With detailed balance with unit sticking on optB88-vdW//rev-vdW-DF2, we obtain for the cyclic adsorbate cyclo[CH₂CH₂CH₂CH₂CH₂CH₂] on a Mo(321) slab (remark: the same calculation in rev-vdW-DF2 missed its lab check on binding energies) a log10 of the desorption rate constant in s⁻¹ at 200 °C of 7.8, a log10 of the desorption rate constant in s⁻¹ at 300 °C of 9.1 and a log10 of the desorption rate constant in s⁻¹ at 400 °C of 10.0.